Calculated properties

Task: estimate the ωB97M-V/C-PCM//B3LYP-D4 result for the aqueous cleavage of the Si-Si bond of Si(OSiH3)2(SiH3)-SiH3 (a cluster model of silicon under its native oxide) by F⁻ (3 extra explicit H2O, [etchant] = 1 M, associative pathway) (remark: this method missed its lab check).
Answer: G$_{rel}$ of the 3rd TS (Si-O bond-forming step, T = 25 °C, zero at separated reactants) 49.3 kJ mol⁻¹ and Gibbs free energy of intermediate 3 (bond cleaved, new group on the central atom) relative to the separated reactants at 25 °C 46.5 kJ mol⁻¹

Q: What does DFT-r2SCAN give for interstitial O near the interface of amorphous Al2O3 on amorphous In3GaZn2O8 (3.4 Å into the amorphous In3GaZn2O8 from interface 2, bonded to 1 In + 1 O + 1 Zn at charge 0, bonded to 1 In + 2 Zn at charge -2, Fermi level at the VBM of amorphous In3GaZn2O8, against O2 molecules) (remark: one site in one model; not checked against measurements)?
A: The formation energy of the defect with charge q = 0 is 0.55 eV and the formation energy of the defect with charge q = -1 is 1.48 eV.